Computed values

Q: What does MACE-MPA-0 (machine-learned potential) give for AgAlSiTe3Se [P1]?
A: The formation energy from the elements is -0.32 eV/atom.